Simulation summary

According to HSE06 ΔSCF on r2SCAN+rVV10 geometries, a Mg atom (bonded to 3 C, and to 3 O of the surface) of intact adsorbed MgCp2 on hydroxylated α-Al2O3(0001), with 15.3 bridging OH per nm² (coverage 0.73 per nm²) (remark: its lab check passed, but had no case like this; partly dissociated, with a bond stretched by over 18%; its calibration, in a metal, may not carry over) has a core-level Mg 2p3/2 binding energy (from the vacuum level of the adsorbate-free surface, calibrated to one measured line) of 53.90 eV.